DFT results

Within r²SCAN on r²SCAN+rVV10 geometries, the reaction Si-CH3 + H2 → Si-H + CH4 of one molecule with one Si-CH3 bond in a-SiC:H with 42 at.% H (modeled as Si40C44H60) (for cleavage of one typical Si–C bond of length 1.88 Å, Si center bound to 4 C, departing C bound to 3 H and 1 Si, angles at C of 109°, 112° and 113° to the bond) (remark: barely checked against measurements; the glass is a bond-switching model; other bonds change too; probably about 0.2 eV too low, to judge by coupled cluster on molecules) is found to have a ΔE‡ (relative to the separated gas molecule and glass) of 3.01 eV and a barrier to reaction from the molecule's energetically most favourable state beside the bond of 2.74 eV.
AlMe3 adsorbed on θ-TaN(0001), with a full layer of NH in the places of the next N (molecularly adsorbed at 1.12 per nm²) was studied in rev-vdW-DF2 (remark: not checked against measurements; an idealized termination), where its E_ads (vs. ½ Al2Me6) equals -0.23 eV.
gaseous CCl2BrI (name: bromodichloroiodomethane) was studied in r²SCAN-D4//ωB97X-D3(BJ) (remark: the ion is at best metastable), where its ionization energy (adiabatic) equals 9.33 eV.
The reaction O-H* + Hf(OiPr)4 → O-Hf(OiPr)3* + iPrOH (Hf(OiPr)4 = tetraisopropoxohafnium) on amorphous SiO2 surface bearing 4.1 OH groups per nm² (A = 1.45 nm² per cell) was studied in optB88-vdW//r²SCAN+rVV10 (remark: r2SCAN+rVV10 missed its lab check on barriers; a lower path may exist; one patch of a glass that a learned potential made; the slab has a lower form), where its transition-state energy relative to the adsorbed state equals 0.30 eV and its saddle-point energy relative to the isolated reactants equals -1.60 eV.
an O vacancy with 2 added F near the a-SiO2/a-InGaZnO4 interface (model 2) (within non-crystalline SiO2, 1.7 Å from interface no. 1) was studied in DFT-r2SCAN (remark: one site in one model; shallow levels aren't counted), where its q for E_VBM ≤ EF ≤ E_CBM in a-InGaZnO4 equals 0.00 e.
An N atom (bonded to 2 Si at 1.74 to 1.78 Å and 1 Ga at 1.83 Å; 3.0 Å from the defect's centre; 1.1 Å into the amorphous Si3N4 from the interface at the Ga face (0001) of GaN) at an N vacancy (charge +3; 1.4 Å into the GaN from the interface at the Ga face (0001) of GaN) in a stack of Si3N4 on polar GaN surfaces was studied in HSE06 ΔSCF (remark: atoms' shifts narrowly missed their lab check; one small model of the interface; includes this model's interface dipole), where its N 1s core-level shift relative to the mean binding energy inside defect-free GaN equals 1.47 eV.
the gas-phase reaction between SiH4 and GeH2 yielding the insertion product GeH3SiH3 was studied in PBE0-D3(BJ)//ωB97X-D3(BJ), where its ΔrH(298 K) equals -189.4 kJ mol⁻¹.
a free-standing Hf0.5Zr0.5O2 slab (parent phase: monoclinic P21/c, orientation: (-101), cation layers: 8) (alternating Hf and Zr planes, 1 O adsorbed as peroxide on each surface per 35 Å² cell) was studied in one-shot HSE06 on r²SCAN+rVV10 orbitals and geometries (remark: not checked against measurements; the k-mesh can miss a band edge), where its EEA from the bulk CB edge on the high-vacuum-level side of the film equals 3.56 eV and its E_vac − E_CBM(bulk) at the face with the lower vacuum level equals 2.40 eV.
Within r²SCAN+rVV10, the reaction hexyne → C6H9* + H* (by C-H scission; hexyne = 3-hexyne) on OH-terminated a-WO3 (4.1 OH/nm²) as a model for tungsten native oxide (A = 1.46 nm² per cell) (remark: not checked against measurements; one patch of a glass that a learned potential made) is found to have a ΔEr for forming the adsorbed products from the non-interacting reactants of 0.55 eV.
the gas-phase formation of PtHCl(CO)2 and SiHCl3 from PtCl2(CO)2 and SiH2Cl2 via ligand exchange was studied in CCSD(T)//ωB97X-D3(BJ) (remark: not checked against measurements; its basis overbinds saddles with such heavy atoms, so the barrier is probably too low), where its activation enthalpy ΔH‡ at 298 K for the singlet pathway from isolated reactants equals 104.9 kJ mol⁻¹.
an isolated Ir adatom on Rh(110) was studied in DFT-PBEsol (remark: functionals disagree on its spin), where its shortest distance to an Rh atom at the most stable adsorption site equals 2.50 Å, its height h at the preferred adsorption site, above the top atom of the clean surface equals 1.20 Å, its Bader charge at the most stable site equals -0.20 e and its abs(ms) of the adatom from Hirshfeld partitioning, lowest-energy adsorption site equals 0.00 μB.
Within LAK on r²SCAN geometries, a Ga atom (bonded to 4 O at 1.81 to 1.97 Å) in low-density non-crystalline InGaZnO4 (mass density 4.75 g/cm³) (quenched sample no. 7, free of defects) (remark: such values missed their lab check; a learned potential made the glass) is found to have a C_Q(⁷¹Ga) of 47.9 MHz.